Crystal  System  Method  Remark  Result
*C<sub>2</sub>H<sub>4</sub> → *CH<sub>2</sub>CH + *H over Rh(100)  -  RPBE//rev-vdW-DF2  -  intrinsic activation energy of the surface step, from the adsorbed reactant 0.57 eV; apparent activation barrier, referenced to the gas-phase reactant -0.09 eV
the reaction CH3OH* → CH2OH* + H* on Ir(111) precovered with 3.9 CO per nm²  1.03 nm² cell  RPBE//rev-vdW-DF2  the reactant is unbound in this method, so this means little  intrinsic activation energy of the surface step, from the adsorbed reactant 1.04 eV
MoCl<sub>5</sub>* dissociation to MoCl<sub>4</sub>* + Cl* on Si/Mo(321) with 5.4 Si atoms/nm²  cell cross-section 1.11 nm^2  r2SCAN+rVV10//rev-vdW-DF2  the same calculation in rev-vdW-DF2 missed its lab check on clean surfaces' barriers; an adsorbed state may be short-lived; it may split as it lands  intrinsic activation energy of the surface step, from the adsorbed reactant 0.06 eV
reaction Ru(CH3)Cp(CO)2* → RuCp(CO)2* + CH3* on Ru(0001) precovered with 10.1 O per nm²  cell cross-section 1.59 nm^2  RPBE//rev-vdW-DF2  the reactant is unbound in this method, so this means little; the top lies below the separated reactants or products  intrinsic activation energy of the surface step, from the adsorbed reactant -0.02 eV